compound & symmetry & system & theory & remark & result \\
\hline
Sb$_2$S$_2$Se & R$\bar{3}$m, rhombohedral & - & r2SCAN+D3(BJ) & - & minimum optical phonon frequency ω$_{min}$ at the Γ point (imaginary modes negative) 54.04 1/cm \\
Ti$_2$Hf$_2$CN$_3$ & Imm2, orthorhombic & - & PET-OMat-S (machine-learned potential) & - & B$_0$ 256 GPa \\
BeZn3Se3Te & Pmm2 & - & DFT-HSE06 & without LO-TO splitting & ω$_{max}$(Γ) 493 1/cm \\
Ba$_2$CrSbO$_6$ & Fm$\bar{3}$m, cubic & under biaxial strain of +1.5% in the (111) plane, other dimensions fixed & PBE0 & - & total magnetic moment per atom 0.30 μB/atom \\
CdSiBi2 & I-42d & - & PET-OMat-S (machine-learned potential) & without LO-TO splitting & ω$_{max}$(Γ) 280 1/cm \\
InAl4P5 & Imm2 & - & DFT-PBEsol & - & hole effective mass (harmonic mean over directions) 0.455 m_0; arithmetic mean of the Voigt and Reuss shear moduli 42.73 GPa; E$_{Hill}$ 109.3 GPa; Poisson's ratio (Hill) 0.279; H$_V$ (empirical estimate) 6.452 GPa \\
ordered Fe$_2$Pt$_2$Al$_{0.5}$Ga$_{0.5}$ & P2/m, monoclinic & - & DFT-r2SCAN & - & formation enthalpy -0.42 eV per atom \\
ordered BaSe$_{0.25}$Te$_{0.75}$ & Pmmm, orthorhombic & at a pressure of 3 GPa & DFT-PBEsol & - & minimum optical phonon frequency ω$_{min}$ at the Γ point (imaginary modes negative) 38.69 1/cm; mean high-frequency relative permittivity 6.506; orientationally averaged refractive index in the long-wavelength limit 2.551 \\
NaAu$_2$Cl$_3$ & I4/mmm, tetragonal & - & DFT-r2SCAN & - & formation enthalpy -0.66 eV per atom \\
HfNb & P2$_1$/m, monoclinic & - & DFT-PBEsol & - & minimum optical phonon frequency ω$_{min}$ at the Γ point (imaginary modes negative) 68.87 1/cm \\
WMoRu2 & Pmmm & - & rev-vdW-DF2 & - & near-Fermi-level density of states (DOS, window half-width ≈ 0.2 eV) 1.070 states/eV per atom; Fermi-surface average of v$_F$ 4.858 10⁵ m/s \\
LaYCN$_2$O$_2$ & P3m1, trigonal & - & DFT-PBEsol & - & formation enthalpy -2.22 eV per atom \\
HgSbP & Cm & -0.8% uniaxial strain along [010] & rVV10 & - & average volume per atom 29.3 Å³ per atom \\
LaYAuPd & F-43m & - & OFR2 & - & average volume per atom 23.4 Å³ per atom \\
Y2In2GaN5 & R-3m & -2.25% biaxial strain in the (10-10) plane, other dimensions held & r2SCAN+SOC & - & calculated bandgap energy 1.97 eV \\
MoAlGe & P3$_2$12, trigonal & - & r2SCAN+rVV10 & - & formation enthalpy -0.28 eV per atom \\
MgZn2Hg3Se4Te2 & Cm & - & DFT-r2SCAN & - & formation enthalpy -0.58 eV per atom \\
WV$_3$N$_4$ & Pmm2, orthorhombic & constrained to the WMo$_3$N$_4$ lattice & DFT-HSE06 & - & near-Fermi-level density of states (DOS, window half-width ≈ 0.2 eV) 0.254 states/eV per atom \\
CrIr$_3$ & R$\bar{3}$m, rhombohedral & - & DFT-PBEsol & doubtful: two programs disagree under PBEsol & total magnetic moment per atom 0.27 μB/atom \\
MgV2S4 & C2/m & on the lattice of MgV2Se4 & DFT-HSE06 & - & total magnetic moment per atom 0.57 μB/atom \\
SrAgSi & P6$_3$/mmc, hexagonal & - & PET-OMat-S (machine-learned potential) & without LO-TO splitting & ω$_{max}$(Γ) 262 1/cm \\
Hf$_2$SnSTe$_4$Se & P1, triclinic & - & HSE06+D3(BJ) & - & calculated bandgap energy 0.00 eV \\
NaZnAsO$_4$ & I$\bar{4}$, tetragonal & +2% [100] uniaxial strain & DFT-PBEsol & - & minimum optical phonon frequency ω$_{min}$ at the Γ point (imaginary modes negative) 104.1 1/cm; mean high-frequency relative permittivity 2.968; orientationally averaged refractive index in the long-wavelength limit 1.723 \\
RuW$_2$AlN$_4$ & P3m1, trigonal & - & DFT-r2SCAN & - & near-Fermi-level density of states (DOS, window half-width ≈ 0.2 eV) 0.535 states/eV per atom \\
Pt$_2$Cu$_2$AsPS$_4$ & Cm, monoclinic & - & DFT-r2SCAN & without LO-TO splitting & ω$_{max}$(Γ) 441 1/cm \\
CdHgSe2 & R3m & - & r2SCAN+rVV10 & - & average volume per atom 29.7 Å³ per atom \\
BaInBO$_3$F$_2$ & P6$_3$/m, hexagonal & - & DFT-PBEsol & - & effective mass of electrons 0.49 m_0 \\
Ti$_4$SnC$_2$Se & P$\bar{6}$m2, hexagonal & - & DFT-PBEsol & doubtful & c-axis resistivity due to electron-phonon scattering at 300 K 57.65 micro-ohm cm \\
SrHe$_2$TiF$_6$ & Fm$\bar{3}$m, cubic & - & DFT (LDA) & - & formation enthalpy -3.08 eV per atom \\
CsLiSnF$_6$ & P312, trigonal & constrained to the CsLiTiF$_6$ lattice & DFT-PBEsol & - & minimum optical phonon frequency ω$_{min}$ at the Γ point (imaginary modes negative) 53.93 1/cm; mean high-frequency relative permittivity 2.092; orientationally averaged refractive index in the long-wavelength limit 1.446; refractive index difference n$_e$ − n$_o$ 0.005 \\
La$_2$MnCoSi$_6$ & Amm2, orthorhombic & - & DFT-r2SCAN & - & calculated bandgap energy 0.00 eV \\
B31 NiSi & - & biaxially strained by +3% in the (001) plane & DFT-HSE06 & - & near-Fermi-level density of states (DOS, window half-width ≈ 0.2 eV) 0.191 states/eV per atom; E$_{strained}$ − E$_{unstrained}$ 20.34 meV per atom; average in-plane normal stress (+ tensile, − compressive) 8.132 GPa \\